crystal, system, theory, remark, result
amorphous In-Zn-O with In:Zn = 5:1, "In atom (with a share of the trapped electrons; neighbours O at 2.13, 2.27, 2.31, 2.34 and 2.49 Å; nearest metal Zn at 2.78 Å; 1.79 Å from the defect) at an O vacancy with one H 2.3 Å away (charge -1; as H on metal; the missing O was bonded to 1 In and 2 Zn; the metals nearest to the vacant site are Zn at 1.5 Å, Zn at 1.6 Å, In at 1.8 Å, In at 3.0 Å and In at 3.7 Å)", r²SCAN ΔSCF, "not checked against measurements; a learned potential made the glass; it may ionize in a larger cell; metals trap two of the electrons, and in HSE06 such forms are almost never as stable as charge +1; without the cell's charged background, about 0.2 eV higher per unit of positive charge", core-electron binding energy shift ΔCEBE of In 3d from the In mean in the defect-free film -0.34 eV
the gas-phase protolysis CrO2Cl2 + CH3OH → CrO2(CH3O)Cl + HCl, -, transition-state theory with Eckart tunneling on PW6B95-D3(BJ)//ωB97X-D3(BJ), the same calculation in ωB97M-V missed its lab check on rates, log10 of the bimolecular rate constant in cm³/(molecule·s) at 100 °C (high-pressure limit) -23.0; log10 of the bimolecular rate constant in cm³/(molecule·s) at 200 °C (high-pressure limit) -21.2; log10 of the bimolecular rate constant in cm³/(molecule·s) at 300 °C (high-pressure limit) -19.9; log10 of the bimolecular rate constant in cm³/(molecule·s) at 400 °C (high-pressure limit) -19.0
CH3C(O)2CHC(CH3)O* → CH3C(O)2CHC(CH2)O* + H* on Ir(100), -, harmonic transition-state theory on r²SCAN+rVV10//rev-vdW-DF2, the same calculation in rev-vdW-DF2 missed its lab check on barriers, "log10 of the rate constant of the forward reaction in s⁻¹ at 200 °C 10.9; log10 of the rate constant of the forward reaction in s⁻¹ at 300 °C 11.3; log10 of the rate constant of the forward reaction in s⁻¹ at 400 °C 11.6; log10 of the reverse rate coefficient in s⁻¹ per surface site at 300 °C, for unit coverages of the reacting species 2.9"
bare amorphous HfO2 substrate, "Cl atom (in Cl3Hf; bonded to Hf; Cl-Hf 2.34 Å) of reacted HfCl4 (split into Cl3Hf (on Hf and O) and Cl (on Hf)), at a coverage of 0.84/nm²", r²SCAN on r²SCAN+rVV10 geometries, "one small patch, and a learned potential made the glass; other products may be lower", ground-state q_Bader(Cl) -0.62 e; Bader charge of Cl with the core hole (hole charge included) 0.10 e; core-hole-induced increase in the adsorbate's Bader electron count (overestimates CT) 0.20